crystal & symmetry & case & functional & remark & result \\
\hline
the aqueous equilibrium [Zr(OH)4(H2O)2] + C6H8O7 ⇌ [Zr(C6H5O7)(OH)(H2O)4] + H2O & - & ligand, in any protonation state: citrate & ωB97M-V/SMD//B3LYP-D4 with 12 explicit outer waters & not checked against measurements, and ωB97M-V/SMD's mean absolute error on binding constants is 1.8 log units & log K value for the reaction at 25 °C 12.6; ΔrG⦵(25 °C) -72.0 kJ mol⁻¹ \\
InGaZnO4 (R3m) with Mg on 6.25% of the Zn sites (7.7×10²⁰ cm⁻³) & - & crystal with Ga and Zn in separate layers, periodic array of neutral dopants, at the undoped r2SCAN lattice, no spin-orbit coupling & LAK on r²SCAN geometries & not checked against measurements & dopant scattering strength for electrons 1.09 eV from the band edge at scattering vector 0.60 Å⁻¹, as rms matrix element times cell volume 17 eV Å³ \\
Cl/Ru(0001) adlayer system with atomic Cl & - & slab cell with a surface area of 1.02 nm² & RPBE//rev-vdW-DF2 & - & average formation energy per adsorbate at a coverage of 8.8 nm⁻², relative to gas-phase Cl2 -1.64 eV; average formation energy per adsorbate at a coverage of 10.8 nm⁻², relative to gas-phase Cl2 -1.32 eV; average formation energy per adsorbate at a coverage of 11.8 nm⁻², relative to gas-phase Cl2 -1.22 eV \\
titanium nitride (TiN) & No. 225 & Cl_i center, Cl on the N site with the host atom pushed off it, p(HCl) = p(H2) = 1 bar, assuming no compound formation & RPBE on rescaled r²SCAN geometries & not checked against measurements; the small cell strains the interstitial, raising its energy & log10 of the chlorine solubility (atoms per host atom) at 100 °C -127.9; log10 of the chlorine solubility (atoms per host atom) at 400 °C -72.9; log10 of the chlorine solubility (atoms per host atom) at 800 °C -47.3 \\
GaCl3 adsorbed on Si0.5Ge0.5(100)-(2×1), with one H on each dimer atom & - & coverage 0.82 per nm², intact & r²SCAN+rVV10 & one random arrangement of the alloy; at best metastable, as a reacted form is lower in r2SCAN+rVV10 & closest bonding distance of adsorbate Ga to surface H 1.78 Å; maximum adsorption-induced Ga–Cl bond length change 0.048 Å \\
aqueous cleavage of the Ge-H bond of GeH(GeH3)2-H (a cluster model of germanium) by water (helped by HF) & - & explicit solvation by 3 extra waters, 1 molar etchant, direct channel, not via an adduct & r²SCAN-D4/SMD//B3LYP-D4 & this method missed its lab check & ΔG of the reactant complex vs. separated reactants (25 °C) 25.0 kJ mol⁻¹; Gibbs free energy of activation for Ge–O bond formation, Ge–H bond cleavage and H transfer at 25 °C relative to the separated reactants 142.3 kJ mol⁻¹; G_rel of the product complex (25 °C, reference: infinitely separated reactants) 17.8 kJ mol⁻¹ \\
clean molybdenum (110) surface & - & reaction HfCl4 → HfCl3* + Cl*, in-plane cell area 1.12 nm² & rev-vdW-DF2//r²SCAN+rVV10 & r2SCAN+rVV10 missed its lab check on barriers; an unconfirmed saddle & surface reaction barrier starting from the adsorbed state 0.04 eV; ΔE‡ relative to the separated reactants -2.84 eV \\
gas-phase dissociative electron attachment e⁻ + ZnMe(nBu) → Zn(nBu) + CH3⁻ & - & - & r²SCAN-D4//ωB97X-D3(BJ) & not checked against measurements & reaction threshold energy from thermochemistry at 0 K 3.02 eV \\
gaseous WO2(OH)(OtBu) & - & name: (tert-butoxo)(hydroxo)dioxotungsten & binary-encounter-Bethe (BEB) theory on Hartree-Fock orbitals with an ωB97M-V threshold & not checked against measurements; Hartree-Fock's electronic state may differ from DFT's & Maxwellian electron-impact ionization rate coefficient at Te = 2 eV 1.8e-16 m³/s; Maxwellian electron-impact ionization rate coefficient at Te = 3 eV 1.9e-15 m³/s; Maxwellian electron-impact ionization rate coefficient at Te = 5 eV 1.6e-14 m³/s; Maxwellian electron-impact ionization rate coefficient at Te = 10 eV 1e-13 m³/s \\
gas-phase reaction SiF4(NH2Me) → SiF4 + MeNH2 & - & - & a collision-limit estimate on PBE0-D3(BJ) & not checked against measurements & upper limit of log10 k∞ (k∞ in s⁻¹) at 200 °C 12.2 \\
β-silicon nitride & - & H_i-H_i complex, net charge -1, electron spin 1/2, roughly Cs local symmetry & DD-PBE0 on HSE06 geometries & this charge is never the stable one & summed spin population Σρ(H) 0.00 electrons; summed spin population Σρ(N) 0.36 electrons; summed spin population Σρ(Si) 0.64 electrons \\
non-crystalline In-Zn oxide of metal composition In:Zn = 1:1 & - & O atom (bonded to 1 In and 3 Zn at 1.91 to 2.18 Å), quenched sample no. 3, free of defects & r²SCAN with semicore states & such values missed their lab check; a learned potential made the glass & nuclear quadrupole coupling constant C_Q of ¹⁷O 1.90 MHz \\
silicon (Si) & - & Si_i-Sn_Si complex, charge +1, spin 1/2, about Cs symmetry, nucleus: Si with 6 Si at 2.43 to 2.77 Å and 1 Sn at 2.68 Å, part of the defect and with the most spin & PBEsol on HSE06 geometries & this charge is never the stable one & net unpaired spin inside the atomic Voronoi polyhedron 0.162 electrons \\
atomic Br adsorbed on Al-terminated Al3Ta(110) & - & - & optB88-vdW//rev-vdW-DF2 & the same calculation in rev-vdW-DF2 missed its lab check & E_ads (negative if bound) -3.43 eV; ΔE_form (ref. HBr(g) and H2(g)) -1.80 eV \\
carbon-depositing step CH2C* → CH2* + C* on silicon-terminated CoSi2(111) & - & - & harmonic transition-state theory on RPBE//rev-vdW-DF2 & the surface itself rearranges & log10 of the forward rate coefficient in s⁻¹ at 200 °C -5.4; log10 of the forward rate coefficient in s⁻¹ at 300 °C -2.4; log10 of the forward rate coefficient in s⁻¹ at 400 °C -0.2; base-10 logarithm of the per-site reverse rate constant in s⁻¹ at 300 °C and unit coverages 7.2 \\
the aqueous cleavage of the Si-Si bond of Si(OH)F2-SiH3 (a cluster model of silicon) by HF2⁻ & - & 3 further explicit waters, etchant at 1 mol/L, associative path & ωB97M-V/C-PCM//B3LYP-D4 & this method missed its lab check & ΔG of the reactant complex vs. separated reactants (25 °C) 18.7 kJ mol⁻¹; activation free energy ΔG‡ from the isolated reactants to TS1 at 25 °C (H transfer with formation of the Si-F bond) 21.1 kJ mol⁻¹; G(first intermediate, adduct) − G(separated reactants) at 25 °C 0.1 kJ mol⁻¹; Gibbs energy at 25 °C of the 2nd TS (Si–F bond formation, 3 hydrogen transfers) minus that of the separated reactants 42.4 kJ mol⁻¹; G(INT2, adduct) − G(separated reactants) at 25 °C -7.3 kJ mol⁻¹; Gibbs energy of the third transition state relative to the separated reactants (Si-Si breaks, 25 °C) 52.9 kJ/mol \\